First-principles data

Crystal & Space group & System & Functional & Remark & Result \\
\hline
a-InGaZnO (In:Ga:Zn = 1:4:1) & - & In atom (neighbours O at 2.08, 2.10, 2.13, 2.15 and 2.26 Å; nearest metal Ga at 3.10 Å; 6.3 Å from the defect) at an O vacancy holding one H (charge 0; as H on metal; the missing O was bonded to 3 Ga; nearest metals Ga at 1.8 Å, Ga at 2.0 Å, Ga at 2.3 Å, In at 2.9 Å and Zn at 3.1 Å) & LAK on r2SCAN geometries & a learned potential made the glass; the structure isn't a minimum in HSE06; this form is never the stable one in HSE06 & s-orbital spin population in the atom's PAW sphere 0.002 electrons; l = 1 projected spin population in the atom's PAW augmentation sphere 0.001 electrons; atomic d spin population ρ$_d$ within the PAW radius 0.000 electrons \\
monoclinic HfO$_2$ & P2$_1$/c & As dopant on an O site, on the O site with 3 Hf neighbours at a mean 2.08 Å, net spin 1 μB at charge +2 and 0 μB at charge +1, in a metastable form at charge +1 & HISS & it has rearranged away from the named sites; one charge is never the lowest (negative U); such values missed their lab check & photoluminescence linewidth at 0 K for recombination of a conduction-band electron with the defect in charge state +2 0.52 eV \\
Si$_2$N$_2$O & Cmc2$_1$ & Zn dopant on a Si site, net spin 2 μB at charge 0 and 1 μB at charge -1, in a metastable form at charge -1 & DD-r2SCAN + one-dimensional multiphonon theory with HSE06 coupling & from an extrapolated curve; near or past the s-wave limit, so it only shows fast capture; such values missed their lab check badly, and real capture can be far faster & hole trapping cross-section at 300 K, direct multiphonon mechanism, trap charge -1 before capture 7.4e-16 cm² \\
gas-phase dissociative electron attachment e⁻ + BH2(NHMe) → BH(NHMe)⁻ + H & - & - & PBE0-D3(BJ)//ωB97X-D3(BJ) & not checked against measurements & 0 K thermochemical limit for the reaction 4.49 eV \\
gas-phase reaction of WF$_6$ with (CH$_3$)$_3$CNH$_2$ to form W((CH$_3$)$_3$CNH)F$_5$ by proton transfer and HF elimination & - & - & ωB97X-D3(BJ) & - & W-N distance (new bond, first product) 1.92 Å; Mayer bond order of the new W-N bond in the first product 1.39; Hirshfeld charge of W in the first product 0.90 e; H–F internuclear separation for the new bond in the second-listed product 0.93 Å; H–F Mayer bond order in the second product (new bond) 0.97 \\
α-cristobalite SiO2(101) with 4.9 single silanols per nm² & - & band of the Hf-O stretch of OH bonded to Hf (mixed with the Hf-O stretch of O bonded to two Hf; skeletal bend at Hf bonded to five O; one mode per cell) at the reacting site after the step Hf-O-H* + HfCl4 → Hf-O-HfCl3* + HCl (earlier: HfCl4 binds at O-H and loses Cl as HCl, then H2O replaces the grafted group's Cl with OH, releasing HCl (three times)), 1.6 nm² cell & PBEsol & the product may have lower forms & average length of the bonds undergoing the stretching vibration 1.961 Å \\
180° domain wall on the (31$\bar{4}$0) plane in wurtzite ZnS & - & an IDB* with a kink every 3½ cells, whose step moves those kinks, at +2% biaxial strain across the polar axis & PBEsol & not checked against measurements & areal energy density of the domain wall 146.3 mJ/m²; DW migration barrier (whole wall, one step) 58.3 mJ/m²; change in polarization across the domain wall 122.8 μC cm⁻² \\
AlH$_2$(N(CH$_3$)$_2$) adsorbed on Al/Ni-terminated NiAl(110) & - & - & detailed balance with unit sticking on r2SCAN+rVV10//rev-vdW-DF2 & the same calculation in rev-vdW-DF2 missed its lab check on binding energies & log10 of the rate constant for desorption in s⁻¹ at 200 °C -10.8; log10 of the rate constant for desorption in s⁻¹ at 300 °C -5.8; log10 of the rate constant for desorption in s⁻¹ at 400 °C -2.3 \\
gaseous COI2 & - & name: diiodooxocarbon & CCSD(T)//ωB97X-D3(BJ) & not checked against measurements & electron affinity at the fixed neutral geometry 0.91 eV; adiabatic electron affinity 2.39 eV; E(neutral) − E(anion) at the anion's equilibrium geometry 3.40 eV \\
amorphous InGaZnO$_4$ generated with a cooling rate of 3 K/ps & - & Ga atom (bonded to 4 O at 1.83 to 1.85 Å), defect-free, quenched sample 1 & r2SCAN with semicore states & such values missed their lab check; a learned potential made the glass & gallium-71 quadrupolar coupling C_Q 25.8 MHz \\
gas-phase dissociative electron attachment e⁻ + SiMe3(tBu) → SiMe2(tBu)⁻ + CH3 & - & - & PBE0-D3(BJ)//ωB97X-D3(BJ) & not checked against measurements & 0 K thermochemical limit for the reaction 2.94 eV \\
N_O in amorphous In-Zn oxide (In:Zn = 5:1) & - & mean over sites & HSE06 (relaxed in HSE06) & a learned potential made the glass; not checked against measurements, and a related check on crystals missed; the sites that gave a value needn't be typical & ΔE$_{rxn}$ of O vacancy filling (½N$_2$ reference, charge +2 → -1, E$_F$ = E$_C$, negative when favored) 2.07 eV; ΔE$_{rxn}$ of O vacancy filling (½N$_2$ reference, charge 0 → -1, E$_F$ = E$_C$, negative when favored) 1.23 eV \\
gaseous ZrCl3(Me-amd) & - & name: trichloro(N,N'-dimethylacetamidinato)zirconium & ωB97X-D3(BJ) & - & min. Zr-Cl distance (centre to ligand) 2.336 Å; longest center-to-ligand Zr–Cl distance 2.373 Å; min. Zr-N distance (centre to ligand) 2.166 Å; longest center-to-ligand Zr–N distance 2.196 Å; narrowest Cl–Zr–Cl angle 100 deg; maximum Cl–Zr–Cl valence angle 112 deg \\
SnO$_2$ (P42/mnm) at a substitutional Nb doping level of 5.7×10²⁰/cm³ (2.08% of Sn positions) & - & periodic array of neutral dopants, at the undoped r2SCAN lattice, no spin-orbit coupling & r²SCAN & not checked against measurements; dopant states pin the Fermi level, so the carrier count is an estimate & electron Fermi energy (E$_F$ − E$_c$) from the unperturbed host band structure at the same carrier concentration 0.838 eV; Fermi-level DOS of the undoped crystal in the rigid-band approximation (RBA) at the same electron density n 1.1e+21 per eV per cm³ \\
alpha-GeTe & R3m & Ag on Ge's site & HSE06 & - & nearest-neighbor Ag-Te distance (charge state -1) 2.86 Å; Ag displacement from the ideal lattice site, charge state -1 0.10 Å \\
β-Si3N4(0001) with 6.0 NH2 and 6.0 NH per nm² & - & reaction N-SiH2I* + N → N-SiHI* + NH (hydrogen abstraction by a radical; following N-H* + SiH2I2 → N-SiH2I* + HI; the grafted Si is bonded to one NH of the surface), 1.50 nm² cell & HSE06-D3(BJ)//r2SCAN+rVV10 & not checked against measurements; no other adsorption site was searched & pre-reaction adsorption energy (negative = energetically favorable) -0.08 eV \\
gas-phase dissociation MoMeCl5⁻ → MoMeCl4⁻ + Cl & - & - & ωB97M-V//ωB97X-D3(BJ) & not checked against measurements; far from the other functionals & dissociation energy at 0 K 1.70 eV \\
gaseous BF(OH2) & - & name: aquafluoroboron & ωB97M-V//ωB97X-D3(BJ) & the neutral has a lower form & spin multiplicity of the lowest electronic state 1 \\
Nb & Im$\bar{3}$m & freestanding nanowire (growth direction [110], diameter 1.34 nm), 36 atoms per repeat & r²SCAN & magnetic here, unlike the bulk, perhaps spuriously; functionals differ widely on its moments & g(E$_F$), electronic density of states per atom at the Fermi level 0.877 states/(eV atom) \\
the reaction Mo(NH2)I2* → Mo(NH)I2* + H* on Mo/N-terminated β-Mo2N(001) & - & - & rev-vdW-DF2 & - & N–H distance in the transition state, breaking bond 1.30 Å; absolute value of the transition-state imaginary frequency, frozen slab 1115 cm-1; net atomic Bader charges summed over the adsorbate in the transition state -0.99 e; zero-point vibrational energy correction to the forward reaction barrier -0.23 eV \\
bare W(110) slab & - & SiH2I2 adsorbed on a full inhibitor layer of butanethiol (bound by BuSH → C4H9* + S* + ½ H2; 2.7 per nm²), 1.48 nm² cell, gas at 10 Pa & transition-state theory on r2SCAN+rVV10 & not checked against measurements; with estimated vibrations & log10 θ$_{mol}$,eq (fractional, non-reactive) at 400 °C -9.5 \\
m-ZrO$_2$ & - & Rh dopant on a Zr site, net spin 0 μB at charge -1 and 1 μB at charge -2 & HISS & one charge is never the lowest (negative U); such values missed their lab check & vertical photoluminescence energy for electron capture at charge -1 0.25 eV; vertical excitation energy from the defect level to the CBM, initial charge state -2 3.15 eV \\
clean (110) surface of GaAs & - & reaction N (adatom) + As (top layer) → N (top layer) + As (adatom) (an adatom's exchange into the top layer), 1.35 nm² cell & transition-state theory on RPBE//r2SCAN+rVV10 & not checked against measurements & log10(k/s⁻¹) from an intermediate at 400 °C 3.9; log10(k/s⁻¹) from an intermediate at 550 °C 5.5; log10(k/s⁻¹) from an intermediate at 700 °C 6.6 \\
single gas-phase pair of neutral Sr and Rh atoms & - & lowest electronic state found, classical scattering by the repulsive part of the potential, by centre-of-mass energy & scalar-relativistic ωB97M-V & not checked against measurements & momentum-transfer cross section at 100 eV 4.54 Å²; momentum-transfer cross section at 300 eV 3.01 Å²; momentum-transfer cross section at 1000 eV 1.72 Å²; momentum-transfer cross section at 3000 eV 0.900 Å² \\
amorphous form of In$_2$O$_3$ & - & O atom (bonded to 4 In; 2.67 Å from the defect) at interstitial H (charge -1; as H on metal; nearest metals In at 1.8 Å, In at 1.9 Å, In at 2.8 Å, In at 2.9 Å and In at 3.5 Å) & HSE06 on r2SCAN geometries & such values missed their lab check; a learned potential made the glass; usually not the lowest form at this charge & ¹⁷O quadrupolar coupling constant C_Q 2.61 MHz \\
a-InGaZnO (In:Ga:Zn = 1:1:2) & - & O atom (of those within 4 Å) whose 1s level changes most at an O vacancy holding one H (charge +1) & r2SCAN ΔSCF & not checked against measurements; a learned potential made the glass; some sites include a lasting rearrangement of the glass & 1σ of the O 1s CLS (N = 17 sites) 0.43 eV \\
CH3C(CH)(O)O adsorbed on Ru(10-11) & - & - & rev-vdW-DF2 & - & q$_{Bader}$(ads) -1.28 e; change in work function due to adsorption of one adsorbate per 0.93 nm² -0.55 eV; highest-frequency harmonic mode of the adsorbate 3040 cm-1 \\
diamond cubic Si & - & Se at a substitutional site, charge +2, no free-carrier scattering, 1e20 defects/cm³ & PBEsol (partly with r2SCAN force constants) + T-matrix and Boltzmann transport & the same calculation in r2SCAN missed its lab check on dopants that give free carriers; from a small supercell, whose images affect the defect strongly & lattice thermal conductivity at 300 K with defect scattering from the mass difference only 82.9 W/(m·K); lattice thermal conductivity at 300 K with defect scattering from force-constant changes only 109 W/(m·K) \\
initially bare MgO(100), after replacing 5.7 O per nm² by 2 Cl each & - & removal of one surface atom as MgCl2(g), 1.41 nm² cell & RPBE//r2SCAN+rVV10 & not checked against measurements; a rebuilt layer, which a real surface needn't reach; an upper bound & removal energy at the easiest site found, with any ligands taken from the surface 1.68 eV \\
Ir(111)-(2×2)-O (θ = 1/4, fcc sites) & - & surface O atom (bonded to Ir, and to Mo of the adsorbate; 0.8 Å above the adsorbate-free surface's top heavy atom) beside intact adsorbed MoO2Cl2, coverage 0.98 per nm² & RPBE ΔSCF on r2SCAN+rVV10 geometries & its lab check passed, but had no case like this; a bond of the surface opens & Fermi-referenced O 1s XPS binding energy calibrated to a single measured peak 529.84 eV \\
O adatom on Mo(110) already carrying 1.1 C$_6$H$_6$ species/nm² & - & 1.75 nm² cell & RPBE//rev-vdW-DF2 & the same calculation in rev-vdW-DF2 missed its lab check on clean surfaces & ΔE$_f$ [H$_2$O(g)/H$_2$(g) reference] -1.41 eV \\
the reaction MoF6* → MoF5* + F* on Si-terminated tetragonal MoSi2(112) precovered with 16.9 Si per nm² & - & 1.24 nm² cell & rev-vdW-DF2 & this method puts whole depositions too far uphill; the layer rearranges into a lower form than its reference; the surface itself rearranges; an adsorbed state may be short-lived; a ligand has nearly left the adsorbed molecule; the layer has a lower arrangement that the search missed & reaction energy with each species adsorbed separately -0.62 eV \\